DFT results

Within DFT (r2SCAN), the (1 1 0) surface of ordered CoGa₀.₈Al₀.₂ (space group P4/mmm) (8.0 Å film) is found to have a surface energy of 1.81 J/m2. Within EAM (force field), the (101̄1) surface of Fe₈Al₃ (space group R3̄m) (6.9 Å film) is found to have a surface energy of 1.70 J/m2. Within r²SCAN+SOC, the (10-10) surface of Mg3La3Pd2In (space group P-62m) (13.0 Å film) (remark: doubtful: it includes the strain energy of another functional's geometry) is found to have a surface energy of 1.00 J/m2. Within DFT-PBEsol, the (101̄0) surface of Sc₂Zr₃N₄ (space group P3̄m1) (11.1 Å film) is found to have a surface energy of 2.73 J/m2. Within DFT-PBEsol, the (001) surface of Ti2Ge (space group P4/nmm) (14.2 Å film) is found to have a surface energy of 1.72 J/m2. Within hybrid DFT (HSE06), the (0 0 1) surface of Ti₂Sn (space group I4/mmm) (4.5 Å film) (remark: doubtful: it includes the strain energy of another functional's geometry) is found to have a surface energy of 2.57 J/m2. The (100) surface of FeNbGe2 (space group P4/nmm) (3.6 Å film) was studied in DFT-PBEsol, where its surface energy equals 1.70 J/m2. The (10-10) surface of D019 WIr3 (space group P63/mmc) (9.5 Å film) was studied in DFT (r2SCAN), where its surface energy equals 3.14 J/m2.